| Compound | Case | Method | Remark | log10(r/s⁻¹) per free site from the gas at 1 Torr and 100 °C | log10(r/s⁻¹) per free site from the gas at 1 Torr and 200 °C | log10(r/s⁻¹) per free site from the gas at 1 Torr and 300 °C | log10(r/s⁻¹) per free site from the gas at 1 Torr and 400 °C | Common logarithm of the rate coefficient in s⁻¹ for reaction from the adsorbed state at T = 100 °C | Common logarithm of the rate coefficient in s⁻¹ for reaction from the adsorbed state at T = 200 °C |
|---|---|---|---|---|---|---|---|---|---|
| (101)-oriented alpha-cristobalite SiO<sub>2</sub> with a silanol number of 4.9 OH/nm2 (all single silanols) | reaction O-H* + ZnMe2 → O-ZnMe* + CH4 (first ligand exchange), 1.63 nm² supercell | transition-state theory on HSE06-D3(BJ)//r2SCAN+rVV10 with a CCSD(T) cluster correction | r2SCAN+rVV10 missed its lab check on barriers | 0.9 | 0.9 | 1.0 | 1.0 | 4.7 | 6.3 |